DFT results

r²SCAN+rVV10 gives ordered BiIn0.5Al0.5Se3 (space group R3m) a magnetic moment of 0.0 μB per atom.

r²SCAN+rVV10 predicts that AuPH2 (space group P41) has a magnetic moment of 0.0 μB per atom.

DFT-r2SCAN gives Cs2HfO3 (space group Cmcm) a magnetic moment of 0.0 μB per atom.

DFT-HSE06 gives Cs2CrSnCl6 (space group I4/mmm) a magnetic moment of 0.4 μB per atom.

r²SCAN+rVV10 predicts that Ac4BiSb3O4 (space group Pmm2) has a magnetic moment of 0.0 μB per atom.

DFT-r2SCAN predicts that Li2HPO4 (space group P21) has a magnetic moment of 0.0 μB per atom.

DFT-r2SCAN predicts that LiCuAl2 (space group Cmmm) has a magnetic moment of 0.0 μB per atom.

DFT-PBE gives Zn3PI3 (space group R3m) a magnetic moment of 0.0 μB per atom.

DFT-r2SCAN gives Ti2Be2AlGe (space group P-6m2) a magnetic moment of 0.0 μB per atom.

DFT-r2SCAN predicts that CsInH4 (space group R3m) has a magnetic moment of 0.0 μB per atom.

DFT-r2SCAN predicts that CuGa2S3Br (space group Cm) has a magnetic moment of 0.0 μB per atom.

r²SCAN+rVV10 gives GeS4 (space group I41/amd) a magnetic moment of 0.0 μB per atom.

DFT-PBEsol predicts that LuScNi2B8 (space group Amm2) has a magnetic moment of 0.0 μB per atom.

DFT-PBE predicts that B2 CuBe has a magnetic moment of 0.0 μB per atom.

DFT-r2SCAN gives RaPdH2 (space group P3121) a magnetic moment of 0.0 μB per atom.

DFT-r2SCAN gives Ba2PbZrO6 (space group P4/nbm) a magnetic moment of 0.0 μB per atom.

r²SCAN+rVV10 gives LiCa2CuSb4 (space group P-4m2) a magnetic moment of 0.0 μB per atom.

r²SCAN+rVV10 predicts that PoTe (space group Fm-3m) has a magnetic moment of 0.0 μB per atom.

r²SCAN+rVV10 gives Ba2GeS4 (space group Pnma) a magnetic moment of 0.0 μB per atom.

r²SCAN+rVV10 predicts that Sr2GaNbO6 (space group R-3m) has a magnetic moment of 0.0 μB per atom.

r²SCAN+rVV10 predicts that Tl2MgSe4 (space group I-4) has a magnetic moment of 0.0 μB per atom.

r²SCAN+rVV10 predicts that Sb2SiS4F4 (space group C2) has a magnetic moment of 0.0 μB per atom.

r²SCAN+rVV10 predicts that SrNH (space group R3m) has a magnetic moment of 0.0 μB per atom.

DFT-r2SCAN gives Zn2(BF4)As (space group P212121) a magnetic moment of 0.0 μB per atom.